We ran PBE0-D3(BJ) on gaseous [Zr(SMe)4]2 and found that its shortest Zr-S distance, centre to ligand is 2.424 angstrom, its largest Zr-S separation between central Zr and a ligand S is 2.832 angstrom, its IAO atomic charge at the Zr center is 0.93 e, its atoms-in-molecules (AIM) charge of the central Zr atom is 2.13 e and its intramolecular distance between the two central atoms is 3.544 angstrom.